Computed values

Ca4CuO5 [I4/m] was studied in LDA, where its DOS within ~0.2 eV of EF equals 0.708 states/eV per atom and its maximum local spin moment equals 0.000 μB.

MgCdScN [P2/m] was studied in r2SCAN, where its DOS within ~0.4 eV of EF equals 0.618 states/eV per atom.

Within r²SCAN+D3(BJ), CuZnO2 [P3m1] is found to have a DOS within ~0.2 eV of EF of 0.656 states/eV per atom and a Fermi velocity averaged over the Fermi surface of 2.240 10⁵ m/s.

Cu10AlPt [P-62m] was studied in vdW-DF-cx, where its ΔHf equals -0.10 eV per atom.

cubic CaSiO3 perovskite [Pm-3m] (P = 9 GPa) was studied in HSE06, where its theoretical Eg^dir equals 7.501 eV and its harmonic mean of the directional hole effective masses equals 0.840 m_e.

Ba3NiRu2Ir3As6 [F222] (+2.4% (100) biaxial strain, out-of-plane dimension fixed) was studied in HSE06, where its theoretical band-gap energy equals 0.00 eV.

Within HSE06+D3(BJ), NbS2 [R-3m] (ε_[11-20] = -1%, uniaxial) is found to have a cell volume per atom of 18.3 Å³ per atom.

SrPtPb [P213] was studied in PET-OMat-S (machine-learned potential), where its bulk modulus K equals 42 GPa.